Calculated properties

Within rev-vdW-DF2, the reaction Ru(EtCp)2* → Ru(cyclo[C(CHCH3)CHCHCHCH])(EtCp)* + H* on Al-terminated RuAl(100) precovered with 13.6 H per nm² (1.61 nm² cell) (remark: this method missed its lab check on clean surfaces' barriers) is found to have a forward activation barrier from the adsorbed reactant of 1.14 eV.
Within rev-vdW-DF2, SiH3N(CH3)2(ads) → SiH2N(CH3)2(ads) + H(ads) on Si-terminated PtSi(011), axes b < a < c, at an F precoverage of 5.1 nm⁻² (1.58 nm² cell) (remark: this method missed its lab check on clean surfaces' barriers; the surface itself rearranges; the layer rearranges into a higher form than its reference, and a lower one may exist; DFT didn't follow the whole path) is found to have a forward activation barrier from the adsorbed reactant of 0.40 eV and a change in apparent activation energy relative to the clean surface, both measured from the gas phase of 0.74 eV.
Within rev-vdW-DF2, the reaction CH2C(O)CHCCH* → CH2CCHCCH* + O* on Al/Ir-terminated IrAl(110) precovered with 11.7 Al per nm² (1.02 nm² cell) (remark: this method missed its lab check on clean surfaces' barriers; the surface itself rearranges) is found to have a forward activation barrier from the adsorbed reactant of 1.29 eV.
the reaction Ti(N(CH3)2)3(Cp)* → Ti(N(CH3)2)2(Cp)* + N(CH3)2* on Si-terminated C54-TiSi2(111) precovered with 17.6 Ti per nm² (1.82 nm² cell) was studied in rev-vdW-DF2 (remark: this method missed its lab check on clean surfaces' barriers; the program warned about an electronic state; an adsorbed state may be short-lived; the surface itself rearranges), where its forward activation barrier from the adsorbed reactant equals 0.57 eV.
adsorbed SiFN(CH3)2 splitting into adsorbed N(CH3)2 and SiF on tetragonal MoSi2(110) with Mo/Si termination was studied in rev-vdW-DF2 (remark: this method missed its lab check), where its forward activation barrier from the adsorbed reactant equals 0.86 eV.
the reaction CpH* → cyclo[CCH2CHCHCH]* + H* on Hf/N-terminated HfN(100) was studied in rev-vdW-DF2 (remark: this method missed its lab check), where its forward activation barrier from the adsorbed reactant equals 1.67 eV and its transition-state energy relative to the gas-phase reactant equals -0.06 eV.
Mo(C6H6)(CO)3* dissociation into Mo(C6H6)(CO)2* and CO* on Mo(110) with 9.1 preadsorbed NH per nm² (1.75 nm² cell) was studied in optB88-vdW//rev-vdW-DF2 (remark: the same calculation in rev-vdW-DF2 missed its lab check on clean surfaces' barriers; the layer rearranges into a lower form than its reference; the barrier may be too high, as the path starts above the reactants' lowest state; counts from the reactant's rearranged layer; the top may be too high, as its layer is in a higher form than the reactant's), where its forward activation barrier from the adsorbed reactant equals 1.20 eV.
the dissociation of Si3H8* into SiH3SiH2SiH2* and H* on the Si-terminated Mo3Si(110) surface precovered with 8.9 Si atoms/nm² (1.35 nm² cell) was studied in rev-vdW-DF2 (remark: this method missed its lab check on clean surfaces' barriers), where its forward activation barrier from the adsorbed reactant equals 0.41 eV, its reverse E_a relative to isolated adsorbed products equals 1.32 eV and its transition-state energy relative to the gas-phase reactant equals -0.18 eV.
AlClF2* → AlF2* + Cl* on the Al-terminated D0₂₃ ZrAl3(110) surface was studied in rev-vdW-DF2 (remark: this method missed its lab check), where its forward activation barrier from the adsorbed reactant equals 0.28 eV and its transition-state energy relative to the gas-phase reactant equals -2.04 eV.
AlHCl2* → AlHCl* + Cl* on Al/Cu-terminated θ-CuAl2(101) was studied in r²SCAN+rVV10//rev-vdW-DF2 (remark: the same calculation in rev-vdW-DF2 missed its lab check), where its forward activation barrier from the adsorbed reactant equals 0.06 eV and its transition-state energy relative to the gas-phase reactant equals -1.55 eV.
Within RPBE//rev-vdW-DF2, the elementary step BH2OC(CH3)(CHC(CH3)(O))* → BHOC(CH3)(CHC(CH3)(O))* + H* over the Ir(111) slab (remark: a lower, chelated state may have been missed; the barrier may be far too high, as the path may not begin at the reactant's lowest pose; an earlier saddle may be higher) is found to have a forward activation barrier from the adsorbed reactant of 0.24 eV.
*SiBrI2 → *SiBrI + *I on Mo5Si3(110) (Si-terminated) was studied in optB88-vdW//rev-vdW-DF2 (remark: the same calculation in rev-vdW-DF2 missed its lab check; the saddle is mainly another motion than the bond's breaking; further bonds break past the saddle), where its forward activation barrier from the adsorbed reactant equals 0.12 eV.
Within optB88-vdW//rev-vdW-DF2, the reaction TaH3(NH3)Cp2* → TaH2(NH3)Cp2* + H* on N-terminated ε-TaN(10-11) (remark: the same calculation in rev-vdW-DF2 missed its lab check; an adsorbate's ring lies on the surface, and has nearly left its metal; a lower path, on which other bonds change too, may exist) is found to have a forward activation barrier from the adsorbed reactant of 0.44 eV.
the reaction CH3CH2OH* → CH3CHOH* + H* on Ru(0001) precovered with 4.9 C2H5 per nm² (1.02 nm² cell) was studied in rev-vdW-DF2 (remark: this method missed its lab check on clean surfaces' barriers; the layer has a lower arrangement that the search missed; the barrier may be too high, as the path starts above the reactants' lowest state; the search may have missed a lower arrangement of the layer), where its forward activation barrier from the adsorbed reactant equals 1.13 eV, its reverse E_a relative to isolated adsorbed products equals 0.86 eV, its transition-state energy relative to the gas-phase reactant equals 0.51 eV and its change in apparent activation energy relative to the clean surface, both measured from the gas phase equals 0.71 eV.
the reaction Si2Cl6* → 2 SiCl3* on Co/Si-terminated CoSi(100) precovered with 1.3 iPr-amd per nm² (1.56 nm² cell, iPr-amd: N,N'-diisopropylacetamidinate) was studied in r²SCAN+rVV10//rev-vdW-DF2 (remark: the same calculation in rev-vdW-DF2 missed its lab check on clean surfaces' barriers; only an estimate, as no saddle converged; the slab's lower magnetic state isn't used), where its forward activation barrier from the adsorbed reactant equals 0.48 eV and its transition-state energy relative to the gas-phase reactant equals -1.04 eV.
the surface reaction CH3CHCH2* → CH2CHCH2* + H* on nickel-terminated δ-Ni2Si(100) (axes b < a < c) precovered with 13.4 silicon atoms/nm² (1.05 nm² cell) was studied in rev-vdW-DF2 (remark: this method missed its lab check on clean surfaces' barriers; the surface itself rearranges; the barrier may be too high, as the path starts above the reactants' lowest state), where its forward activation barrier from the adsorbed reactant equals 1.41 eV and its reverse E_a relative to isolated adsorbed products equals 1.47 eV.
the surface step SiCl2N(C(CH3)(NCH(CH3)2))(CH(CH3)2)* → Cl* + SiClN(C(CH3)(NCH(CH3)2))(CH(CH3)2)* on Ni/Si-terminated NiSi (010) (cell setting b < a < c) was studied in rev-vdW-DF2 (remark: this method missed its lab check), where its forward activation barrier from the adsorbed reactant equals 0.19 eV.
Within optB88-vdW//rev-vdW-DF2, the elementary step ScI3* → ScI2* + I* on Al3Sc(111) (Al/Sc termination, C2H5 precoverage 5.2 nm⁻²) (1.16 nm² cell) (remark: the same calculation in rev-vdW-DF2 missed its lab check on clean surfaces' barriers; the layer rearranges into a higher form than its reference, and a lower one may exist; getting through the layer probably has a higher barrier; only an estimate, as no saddle converged) is found to have a forward activation barrier from the adsorbed reactant of 1.24 eV and a transition-state energy relative to the gas-phase reactant of -0.35 eV.
the elementary step CH2CHCH* → C2H2* + CH2* on CoSi2(110) with mixed Co/Si termination was studied in RPBE//rev-vdW-DF2, where its forward activation barrier from the adsorbed reactant equals 1.29 eV.
Within RPBE//rev-vdW-DF2, Al(C2H5)3* ⟶ Al(C2H5)2* + C2H5* on Al/Ni-terminated NiAl(110) with a PF3 areal density of 2.1 per nm² (0.94 nm² cell) (remark: the reactant is unbound in this method, so this means little) is found to have a forward activation barrier from the adsorbed reactant of 0.08 eV.
Within r²SCAN+rVV10//rev-vdW-DF2, the reaction Cu(acac)* → Cu(CH3C(O)CHC(CH2)O)* + H* on Al/Cu-terminated η2-CuAl(001) (axes b < c < a) (acac: acetylacetonate) (remark: the same calculation in rev-vdW-DF2 missed its lab check) is found to have a forward activation barrier from the adsorbed reactant of 1.06 eV.
Within RPBE//rev-vdW-DF2, the reaction Rh(EtCp)(chd)* → Rh(chd)* + (EtCp)* on Rh(111) precovered with 7.6 O per nm² (1.57 nm² cell, chd: 1,3-cyclohexadiene) (remark: the layer rearranges into a lower form than its reference; includes a transfer of charge that depends on the cell, and is probably overstated; the layer has a lower arrangement that the search missed; counts from the reactant's rearranged layer; the top may be too high, as its layer is in a higher form than the reactant's; the search may have missed a lower arrangement of the layer; DFT didn't follow the whole path) is found to have a forward activation barrier from the adsorbed reactant of 2.20 eV.
TiBr4* → TiBr3* + Br* on the Al-terminated Al3Ti(110) surface with 3.6 CH3CH(CH2)CH3/nm² preadsorbed (1.4 nm² cell) was studied in RPBE//rev-vdW-DF2 (remark: the program warned about an electronic state; an adsorbed state may be short-lived; the layer rearranges into a higher form than its reference, and a lower one may exist; the reactant is unbound in this method, so this means little), where its forward activation barrier from the adsorbed reactant equals 3.07 eV.
the surface reaction Si2H6(a) → 2 SiH3(a) on Si-terminated TaSi2 (10-12) precovered with 11.8 Si per square nanometre (1.53 nm² cell) was studied in optB88-vdW//rev-vdW-DF2 (remark: the same calculation in rev-vdW-DF2 missed its lab check on clean surfaces' barriers), where its forward activation barrier from the adsorbed reactant equals 1.13 eV, its reverse E_a relative to isolated adsorbed products equals 2.39 eV and its transition-state energy relative to the gas-phase reactant equals 0.57 eV.